Calculated properties

The reaction O-Ti(NMe2)3* + H2O → O-Ti(NMe2)2(OH)* + HNMe2 (co-reactant's ligand exchange; following O-H* + Ti(NMe2)4 → O-Ti(NMe2)3* + HNMe2; the grafted Ti is bonded to two O and one OH of the surface) on amorphous Ta2O5 with a surface OH concentration of 4.7 per nm² (1.27 nm² surface cell) was studied in r2SCAN+rVV10 (remark: one patch of a glass that a learned potential made; other bonds change too), where its Ti-O distance at the transition state (a bond that the reaction forms) equals 5.32 Å, its H-O distance at the transition state (a bond that the reaction forms) equals 1.98 Å, its H-N distance at the transition state (a bond that the reaction forms) equals 1.44 Å, its O-H distance at the transition state (a bond that the reaction breaks, shorter of two) equals 0.97 Å, its O-H distance at the transition state (a bond that the reaction breaks, longer of two) equals 1.10 Å and its Ti-N distance at the transition state (a bond that the reaction breaks) equals 2.03 Å.